First-principles data

the gas-phase ligand exchange TiHI3 + BH3 → TiH2I2 + BH2I by collision-limit rate theory on CCSD(T)//ωB97X-D3(BJ) (remark: not checked against measurements; no saddle was found, and the real rate may be far lower; the pair may be trapped as a complex) → log10 of an upper bound on the high-pressure-limit rate coefficient in cm³ molecule⁻¹ s⁻¹ at 100 °C -26.0, log10 of an upper bound on the high-pressure-limit rate coefficient in cm³ molecule⁻¹ s⁻¹ at 200 °C -22.1, log10 of an upper bound on the high-pressure-limit rate coefficient in cm³ molecule⁻¹ s⁻¹ at 300 °C -19.6, log10 of an upper bound on the high-pressure-limit rate coefficient in cm³ molecule⁻¹ s⁻¹ at 400 °C -17.7
zinc-blende SiGe [F-43m], B on Ge's site next to Sb on Si's site, an ordered alloy, charge 0, C3v symmetry, local vibrational mode: the 3rd highest of 3, 2-fold degenerate, in a phonon gap by HSE06 at r2SCAN's lattice (remark: its lab check passed, but had no case like this) → harmonic wavenumber for a supercell of 64 lattice sites with single-k-point sampling 292 cm-1
Mn substituting for Cu at the coincidence interface of Al-terminated θ-CuAl2(001) with TiN(001), one solute atom per 0.72 nm², matched at 1:4 surface cells, rotated by 0°, TiN strained by 0.3% and 0.3% by r2SCAN (remark: this method missed its lab check; an idealized interface, with no sites tried inside the TiN) → solute-induced change in the work of separation per solute atom in the Rice-Wang model, solute on the TiN side after fracture (negative = embrittling) 3.10 eV, change in interfacial work of separation ΔW_sep per area, solute on the TiN side after fracture 0.69 J m⁻²
hexagonal GaN, complex of fluorine incorporated on the nitrogen sublattice and lithium incorporated on the gallium sublattice, charge +1, spin 1/2, about Cs symmetry, nucleus: Ga with 4 N at 1.92 to 1.96 Å, 1.95 Å from the atom with the most spin, mean of 2 alike by PBEsol on HSE06 geometries (remark: the isotropic part lacks core polarization) → A_iso(⁶⁹Ga) -63.9 MHz, axial hyperfine coupling constant b of ⁶⁹Ga (with A∥ = a + 2b) 2.02 MHz
a bilayer of α-In2Se3-type In2S3 (fourfold side up) on α-In2Se3-type In2S3 (fourfold side down) in AbBcA BaCcB stacking, under a vertical pressure of 8 GPa, sites lettered from the bottom, anions in capitals by HSE06 on r2SCAN+rVV10 geometries (remark: not checked against measurements; a layer's own planes slip at some shifts, so it may keep its form only by symmetry) → interlayer electrostatic potential difference (top minus bottom, averaged over each layer's atoms) -12.6 mV
rutile TiO2 [P42/mnm, tetragonal], platinum incorporated on the titanium sublattice, charge -2, atom: Ti with 6 O at 1.89 to 2.00 Å, 3.6 Å from the defect by r2SCAN (remark: the ground state's spin is unsure) → QTAIM atomic charge of Ti in the ground state 2.27 e, defect-induced change in the Bader charge on titanium -0.07 e
N vacancy plus F close to the interface between Si3N4 and a polar face of GaN, Ga-face (0001) GaN/a-Si3N4 interface 1, 5.1 Å into the Si3N4 by HSE06 (remark: one site in one model; includes a wider rearrangement of the stack; not checked against measurements) → fluorine binding energy relative to the interstitial 4.7 Å inside amorphous Si3N4, with the Fermi level at the middle of the GaN band gap (positive if bound) 1.42 eV, binding energy of F relative to an interstitial F 4.7 Å into the amorphous Si3N4, E_F at the conduction-band minimum of GaN (positive = bound) -2.44 eV
I-doped In2O3 (Ia-3, 9.5×10²⁰ cm⁻³, 2.08% of O sites substituted), without spin-orbit coupling, periodic arrangement of neutral dopant atoms, undoped bulk r2SCAN cell dimensions by r2SCAN (remark: not checked against measurements) → doping shift ΔE_v of the lowest-energy component of the split VB edge -0.161 eV, spectral weight of the lowest VBM-derived level 25 %, shift caused by doping in the second lowest of the levels split from the top of the valence band -0.059 eV, spectral weight w of the second-lowest-lying state split from the VB edge 11 %, doping shift of the third-lowest level of the split valence-band edge -0.009 eV, spectral weight of the third-lowest component of the split valence band edge 52 %